Calculated properties

At the DFT-LDA level, cubic RuGe (space group #221) (-2.4% [001] uniaxial strain) shows a strain energy of 9.995 meV per atom and a σ (uniaxial, tension positive) of -10.09 GPa.
At the MACE-MPA-0+D3(BJ) (machine-learned potential) level, NaCl-type lithium hydride ((111)-plane biaxial strain: -1%) shows a strain energy of 0.761 meV per atom and a mean in-plane stress (negative in compression) of -1.692 GPa.
According to DFT (PBEsol), orthorhombic Zr2SrBaO6 (space group #38) (-1.5% [010] uniaxial strain) has a strain energy of 2.404 meV per atom and a σ (uniaxial, tension positive) of -3.409 GPa.
At the PET-OMAD-S (machine-learned potential) level, ScInN2 (space group R-3m) (-2.4% biaxial strain in the (0001) plane) shows a strain energy of 18.73 meV per atom and a mean in-plane stress (negative in compression) of -10.83 GPa.
At the DFT-LDA level, monoclinic Mg10GeBi (space group #5) ((001)-plane biaxial strain: +2.4%) (remark: doubtful) shows a strain energy of 5.349 meV per atom.
According to DFT (PBEsol), a nanosheet of Sn2TiS6 (biaxially strained in plane by +0.75%) has a strain energy of 0.784 meV per atom and a mean normal membrane stress (tension positive) of 0.647 N/m.
At the PW91 level, tetragonal Al5CuMoW (space group #123) ((001)-plane biaxial strain: +0.8%) shows a strain energy of 2.065 meV per atom and a mean in-plane stress (negative in compression) of 2.755 GPa.
According to GFN1-xTB (tight binding), trigonal GaIn5N6 (space group #156) (-0.5% [0001] uniaxial strain) has a strain energy of 0.145 meV per atom and a σ (uniaxial, tension positive) of -0.558 GPa.